First-principles data

Calculations on Y3Zn9Si2 (Immm) with r2SCAN yield a calculated band gap of 0.00 eV.